First-principles data

1. Ca2 Mn1 O6 Ti1 (Fm-3m), using the Sr2TiMnO6 cell parameters: HSE net moment 0.3 μB per atom
2. Cr3 Mg1 O6 (Cmmm): r²SCAN net moment 0.8 μB per atom
3. Co2 Pd5 Pt1 (Pm): GGA-PBE net moment 0.7 μB per atom
4. Cr1 I1 P1 (P-6m2): optB88-vdW net moment 1.0 μB per atom
5. MnP2F12 (I-42d): PBE+U net moment 0.3 μB per atom
6. Co1 Ru3 (Imm2): GGA-PBEsol net moment 0.1 μB per atom
7. V4Ni4GaSi3 (P-43m): GGA-PBE net moment 0.2 μB per atom
8. B1 Fe1 Ni1 (Ima2), under 16 GPa: GGA-PBEsol net moment 0.6 μB per atom
9. Ge4 Hf1 Ni1 Zr1 (Cmcm): GGA-PBE net moment 0.0 μB per atom
10. Fe5W3 (Im-3m): BLYP net moment 1.1 μB per atom
11. Co2NiCu2 (P3m1), +0.75% uniaxial strain along [0001]: GGA-PBEsol (remark: doubtful) net moment 0.8 μB per atom
12. HfNbTi2O8 (Cmm2), at 10 GPa: LDA net moment 0.0 μB per atom
13. inverse spinel iron(II,III) oxide, uniaxially strained by -1.2% along [111]: GGA-PBE (remark: not the ground state; doubtful: the cells may be in different spin or electronic states, so their differences needn't come from the stated change) net moment 1.7 μB per atom [experiment: unstrained Fe3O4 (magnetite, Fd-3m): saturation moment per atom = 0.586 μB (0 K)]
14. N5 Nb4 V1 (I4/mmm): LDA net moment 0.1 μB per atom
15. O4 Ti1 V1 (Imm2): r²SCAN+D3(BJ)-ATM net moment 0.2 μB per atom
16. Cl6 Fe1 Sc1, 2D form, both in-plane lattice constants changed by +2%: GGA-PBE net moment 0.6 μB per atom